homogeneous gas reaction RhCl₃ + SiHCl → Rh(SiHCl₂)Cl₂ (bond insertion) by transition-state theory with Eckart tunneling on r2SCAN-D4//ωB97X-D3(BJ) (remark: the same calculation in ωB97M-V missed its lab check on rates; in ωB97M-V at 300 °C it's limited by collisions, so only an upper bound; a ground state's spin is unsure; overstated, as the saddle lies below the reactants; may be far slower at low pressure) → log10 rate constant (cm3 molecule-1 s-1, 100 °C, high-P limit) -9.5, log10 rate constant (cm3 molecule-1 s-1, 200 °C, high-P limit) -9.5, log10 rate constant (cm3 molecule-1 s-1, 300 °C, high-P limit) -9.4, log10 rate constant (cm3 molecule-1 s-1, 400 °C, high-P limit) -9.4
dissociation of adsorbed CH₃CCH₃ into adsorbed CH₃CCH₂ and H on Ni/Si-terminated NiSi(010) (b < a < c setting) by RPBE//rev-vdW-DF2 (remark: the barrier may be too low, as DFT didn't follow the whole path) → activation energy from the adsorbed reactant 1.00 eV
glassy In₂O₃, In atom (bonded to 6 O; 2.84 Å from the defect) at two interstitial H from a split H2 (charge 0; as one H on metal and a hydroxyl; the metals nearest to either H are In at 1.7 Å, In at 2.7 Å, In at 2.8 Å, In at 2.9 Å and In at 3.2 Å) by HSE06 on r2SCAN geometries (remark: such values missed their lab check, which had only other elements; a learned potential made the glass; includes a lasting rearrangement of the glass) → ¹¹⁵In quadrupolar coupling constant C_Q -298 MHz
Σ5 (210)[001] symmetric tilt GB in CsCl-type NiAl with Ti on Ni sites, 5.45 solute atoms per nm² by LAK + Landauer transport (remark: the same calculation in r2SCAN missed its lab check on pure metals' clean boundaries; the solute changed the boundary's structure; may not be converged) → solute contribution to the specific grain boundary resistance 0.239 fΩ m², RA product 1.09 fΩ m², average electron reflection coefficient 52.5 %, areal Landauer conductance 0.4816 ×10¹⁵ S/m²
Zn-doped 3C-SiC (F-43m) with 3.12% of the C sites substituted (1.5×10²¹ cm⁻³), periodic array of neutral dopants, at the undoped r2SCAN lattice, no spin-orbit coupling by HSE06 on r2SCAN geometries (remark: not checked against measurements) → band velocity ratio to the undoped crystal, valence band, unfolded from the dopant superlattice, at the one-hole-per-dopant level 0.92, Bloch character retained by the unfolded valence band at the energy to which one hole per dopant would empty it 72 %, Zn orbital weight in the valence band at EF for one hole per dopant 0.8 %, share of the band on the replaced atom before doping, valence band, at the level that one hole per dopant would reach 2.3 %
gallium mononitride (GaN), F_N-Be_Ga, in its lowest form at each charge by DD-r2SCAN (remark: not checked against measurements) → relaxation volume for q = -1, EF at the VBM -2.0 Å3, defect relaxation volume in charge state -1 at EF = E_CBM -8.0 Å3, biaxial strain coefficient of the formation energy ((001) plane, tensile strain positive) in charge state -1, Fermi energy at the valence-band maximum 62 meV/%, rate of change of the formation energy with uniaxial-stress tensile strain along [100], q = -1, Fermi energy at the valence band edge, lowest value over orientations -48 meV/%, strain coefficient of the formation energy (tension positive) for uniaxial loading along [100] with free lateral relaxation, most positive over orientations, charge -1, Fermi level at EV 158 meV/%
amorphous InGaZnO_x (In/Ga/Zn molar ratio 3/1/1), In atom (neighbours O at 2.05, 2.08, 2.09 and 2.22 Å; H at 2.02 Å; nearest metal Zn at 3.15 Å; 2.02 Å from the defect) at an O vacancy holding one H (charge +1; as H on metal; the missing O was bonded to 4 In; nearest metals In at 2.1 Å, In at 2.3 Å, In at 2.3 Å, In at 2.5 Å and In at 3.1 Å) by LAK ΔSCF on r2SCAN geometries (remark: not checked against measurements; a learned potential made the glass; without the cell's charged background, about 0.2 eV higher per unit of positive charge) → core-electron binding energy shift ΔCEBE of In 3d from the In mean in the defect-free film 0.15 eV
tetragonal zirconium(IV) silicate (ZrSiO₄) [I4₁/amd], F_O defect, charge 0, spin 1/2, about Cs symmetry by DD-PBE0 on HSE06 geometries (remark: this charge is never the stable one) → net unpaired spin on all fluorine atoms combined 0.06 electrons, net unpaired spin on all oxygen atoms combined 0.18 electrons, net unpaired spin on all silicon atoms combined 0.01 electrons, net unpaired spin on all zirconium atoms combined 0.75 electrons
clean Si(001)-2×1, reaction BH3(g) → BH2* + H* (dissociative adsorption) at neighbouring atoms of two dimers in one row (bare Si and bare Si), 2.36 nm² cell by r2SCAN+rVV10 (remark: this method missed its lab check on barriers; a higher saddle may lie on the way; the path was followed in a higher electronic state; the saddle covers only a later part of the step; the saddle covers only part of the step) → reverse activation barrier Ea(rev) 0.67 eV
layer of (100)-oriented o-Hf₀.₅Zr₀.₅O₂ with an amorphous SiO₂ underlayer, O atom (bonded to 3 Si at 1.80 to 1.86 Å; 4.7 Å from the defect's centre; 4.7 Å into the amorphous SiO2 from the other interface) at an O vacancy (charge +2; 4.6 Å into the amorphous SiO2 from the interface) in a stack by PBEsol ΔSCF on HSE06 geometries (remark: atoms' shifts narrowly missed their lab check; one small model of the interface; the alloy is an ordered stand-in; atoms move off their sites; not converged with the cell's size) → O 1s BE shift vs. the same atom without the defect 2.54 eV, O 1s ΔBE, initial-state part (with defect minus without, same atom) 3.00 eV
hydroxylated m-HfO₂(1̄11) slab with 2.3 singly coordinated and 2.3 bridge-bonded OH groups per nm² of surface, N atom (bonded to 2 C and Sn; N-C 1.44 to 1.45 Å, N-Sn 2.08 Å) of intact adsorbed Sn(NMe2)4, coverage 0.76 per nm² by r2SCAN ΔSCF on r2SCAN+rVV10 geometries (remark: its lab check passed, but had no case like this; at best metastable, as a reacted form is lower) → binding energy Eb of the nitrogen 1s level with respect to the vacuum level of the surface without adsorbates (calibrated to one measured line) 402.33 eV
cubic diamond (carbon), Cl_C defect, net spin 2 μB at charge +1 and 3 μB at charge 0 by hybrid DFT (HSE06) (remark: the spin is unsure; such values missed their lab check) → energy released on relaxing charge state +1 from the equilibrium geometry of charge state 0 to its own 0.74 eV, Huang–Rhys factor in charge state +1, starting from the geometry of charge state 0 12, effective phonon frequency ħΩ for charge state +1 in the +1/0 configuration coordinate diagram 63 meV, energy released on relaxing charge state 0 from the equilibrium geometry of charge state +1 to its own 0.82 eV, Huang–Rhys factor in charge state 0, starting from the geometry of charge state +1 13, effective phonon frequency ħΩ for charge state 0 in the +1/0 configuration coordinate diagram 65 meV